First-principles data

At the hybrid DFT (HSE06) level, AgAl$_{6}$CoRu$_{2}$ (Amm2) (at 20 GPa) shows a V/N of 12.4 Å³ per atom.
According to DFT (r2SCAN), Br$_{6}$GaSc (Fm-3m) has a calculated bandgap energy of 0.98 eV.